DFT results

crystal, space group, method, result
CeAg3Br8, "R-3m, rhombohedral", r²SCAN+rVV10, formation energy -0.94 eV per atom
TaNi12Sn3, P4/mmm, DFT (r2SCAN), volume 12.4 Å³ per atom
Pd6AgAs, "C2/m, monoclinic", DFT (r2SCAN), mean interband ε2 from 800 to 2500 nm 41
La2Pd4Zn3Sn, "P-4m2, tetragonal", DFT (r2SCAN), volume 20.2 Å³ per atom
SrEuHf2O6, "Cmmm, orthorhombic", hybrid DFT (HSE06), computed band gap 2.27 eV
K2BaPuBr8, P2/m, r²SCAN+U, "sizes of spin moments (with spin-orbit coupling, Pu) 3.85 μB; net spin moment (with spin-orbit coupling) 3.88 μB per formula unit"
Ti5SiSb2, "I4/mcm, tetragonal", DFT (r2SCAN), colour CIELAB (L*) 72; colour CIELAB (a*) 2; colour CIELAB (b*) -2; colour CIELAB (C*) 3
Rb2VI4Cl2, "C2/m, monoclinic", r²SCAN+U+rVV10, nearest neighbours (V–Cl) 2.24 Å; nearest neighbours (V–I) 2.77 Å; nearest neighbours (Rb–Cl) 3.52 Å